{"compound": "TlNi₂Y", "space_group": "Pmma", "method": "DFT-r2SCAN", "average volume per atom [Å³ per atom]": 17.9}
{"compound": "Al₆YSr", "space_group": "Pmm2", "method": "DFT-r2SCAN", "density of states at the Fermi energy [per eV per atom]": 0.41}